{"formula": "amorphous SiO2 with 4.1 OH/nm²", "case": "band of the bend of OH bonded to Si (mixed with the Si-O stretch of OH bonded to Si; umbrella of SiH3 bonded to O; the 2nd highest in wavenumber of 3 such; one mode per cell) at the reacting site after the step O-H* + SiH3(NiPr2) → O-SiH3* + HNiPr2, 1.5 nm² cell", "xc": "GGA-PBEsol", "remark": "such values missed their lab check in r2SCAN+rVV10; one small patch, and a learned potential made the glass; the product may have lower forms", "ω_harm [1/cm]": 988}
{"formula": "clean (2 × 1) Si(001) surface", "case": "band of the Si-H stretch of SiH bonded to three Si (one mode per cell) at the reacting site after the step SiH3CH3(g) → SiH2CH3* + H* (at neighbouring atoms of two dimers in one row (bare Si and bare Ge)), 2.4 nm² cell", "xc": "r2SCAN+rVV10", "remark": "the product may have lower forms", "ω_harm [1/cm]": 2144, "ν_anh (Morse estimate) [1/cm]": 2063, "harmonic band position after H → D exchange [1/cm]": 1542}